DFT results

[PET-OMAD-S (machine-learned potential)] rhombohedral B₅P₃As₂ [R3m, no. 160], uniaxially strained by -1.5% along [0001]: energy relative to the unstrained cell = 2.711 meV/atom, uniaxial stress, positive in tension = -4.856 GPa
[LDA] cubic ordered Sn₀.₁₂₅Si₀.₈₇₅ [P-43m, no. 215]: Vickers hardness (empirical estimate) = 8.730 GPa, longitudinal speed of sound in a polycrystal = 7.268 km/s, transverse speed of sound in a polycrystal = 4.306 km/s, elastic Debye temperature = 514.8 K